Calculated properties

With DFT-PBE, we obtain for the (112̄0) GaAlP₂ surface [R3m] (7.7 Å thick film) an IP of 5.59 eV.
With DFT (LDA), we obtain for an Y substitutional on Hf (YHf) (site 1 of 2) in Hf₂NbTi₅Si₈ [Pmm2] (1/4 substitution) a mean density of states in a window of roughly ±0.4 eV centred on E_F of 0.599 states/eV per atom.
With RPBE+D3, we obtain for CdZn₃O₄ [Amm2] (remark: doubtful: it includes the strain energy of another functional's geometry) an E_f of -1.20 eV/atom.
Calculations on the (10-10) surface of Ge3Si [P63mc] (10.3 Å film, hydrogen-capped) with DFT-PBEsol yield an IP of 4.38 eV.
With MACE-MPA-0 (machine-learned potential), we obtain for Ta substituting for Nb (site 2 of 2) in NaLiNb2O6 [R3] (1 in 8) a substitution energy E_sub of -1.17 eV.
Calculations on a Cd substitutional on In (CdIn) (site 1 of 2) in InGaAlN₃ [P3m1] (1/6 substitution) with SevenNet-0 (machine-learned potential) yield a substitution energy E_sub of 1.61 eV.
Calculations on Mn₃Sn [P6₃/mmc] with DFT-PBEsol yield an E_f of 0.11 eV/atom.
Calculations on the (10-10) surface of wurtzite HgTe [P63mc] (16.0 Å film) with DFT-PBEsol yield an IP of 4.86 eV. Measurements on HgTe (F-43m) find an ionisation energy of 5.5 eV (photoelectric threshold).
Calculations on a sheet of Y3I2Cl with DFT-PBEsol yield an E_f of -1.23 eV/atom.
Calculations on Mg₂Hf₃O₈ [P6₃mc] with HSEsol yield a computed largest gap near E_F of 6.061 eV and a computed HOMO-LUMO energy gap ΔE_HL of 6.061 eV.
Calculations on a Sc substitutional on vanadium (Sc(V)) in Zr₃VC₄ [Pm3̄m] (1/4 substitution) with DFT-PBEsol yield a unit cell dimension a of 4.593 Å, a doped-site bond distance d_avg, averaged over the 6 nearest neighbours of 2.401 Å and a lattice volume change on a per-atom basis of 2.402 %.
Calculations on a 2D sheet of Bi₄Sb₂Te₆S₃ with DFT-PBEsol yield a mixing enthalpy ΔH_mix with respect to Bi₄Sb₂Te₉ and Bi₄Sb₂S₉ in the same 2D structure of 28.05 meV/atom.
Calculations on the (010) aluminum orthoniobate surface [Cmmm] (9.9 Å thick film) with optB86b-vdW yield a CBM depth below vacuum of 5.81 eV.
Calculations on the (010) ditantalum pentoxide surface [Cmmm] (6.5 Å thick film) with DFT (LDA) yield an IP of 5.92 eV.
Calculations on yttrium trichloride [C2/m] with DFT (LDA) yield a hole effective mass (harmonic mean over directions) of 1.379 m0.
With DFT (LDA), we obtain for MgCdSn₂Si₄O₁₂ [C2] a computed band-gap energy of 3.27 eV.